Simulation summary

A surface Mo atom (bonded to 10 Mo, and to Co of the adsorbate; 0.1 Å above the adsorbate-free surface's top heavy atom) beside the adsorbed product of the step CoCp(CO)2 → Co(C5H5)(CO)* + CO* on bare Mo(110) (coverage 0.89 per nm²) was studied in r2SCAN on r2SCAN+rVV10 geometries (remark: the product may have lower forms), where its Bader charge on Mo in the ground state equals 0.09 e and its Bader charge of Mo with the core hole (hole charge included) equals -0.36 e.